Simulation summary

[r2SCAN+rVV10] MnGe2Se4 (C2/m): shear modulus = 18 GPa, Young's modulus = 45 GPa
[r2SCAN+rVV10] orthorhombic SrSnO3 (Pnma), (001) surface plane: surface energy = 1.62 J/m²
[r2SCAN] La12Ga20O47Se (P1), (-111) surface plane: surface energy = 1.06 J/m²
[DD-r2SCANH with spin-orbit coupling] SrBi2O4 (C2/m): excess of the least direct gap over the band gap by DD-r2SCANH = 0.10 eV
[RPBE] MgHg3S4 (I-42m), (001) surface: adsorption energy of H by RPBE = 0.93 eV
[r2SCAN] YNbO2(TeO3)2 (Cmce): energy of formation = -2.27 eV per atom
[r2SCAN+rVV10] Ca2Ni3O8 (C2/m): calculated band gap = 1.03 eV
[r2SCAN+rVV10] wurtzite-derived ZnSiN2, (210) surface plane (remark: may be polar): surface energy = 2.56 J/m²
[r2SCAN] AgGaAl2 (R-3m), (01-12) surface plane: work function = 4.29 eV
[r2SCAN] CsCuO (Cmcm): density = 4.51 g/cm³, energy above competing phases = -56 meV/atom, cohesive energy = 3.54 eV/atom
[r2SCAN] Hf3V2Ga6 (Pmmn), (110) surface plane: surface energy = 1.84 J/m²
[r2SCAN] Dy2InGe2 (P4/mbm), (210) surface plane: surface energy = 0.88 J/m²